First-principles data

Task: estimate the HSE06 result for a neutral P-on-As antisite defect (site 1 of 2) in Sc6As3PS2 in No. 12 (36 atoms per supercell, pure elements as reference) (remark: doubtful: it includes the strain energy of another functional's geometry).
Answer: defect formation energy -0.26 eV